Computed values

At the r2SCAN meta-GGA level, the (010) facet of LiIrO3 (Pmma) shows a specific surface energy of 1.51 J/m^2.

According to r²SCAN+rVV10, the (100) facet of CsBa3Ga5Se10Cl2 (P1) has a specific surface energy of 0.45 J/m^2.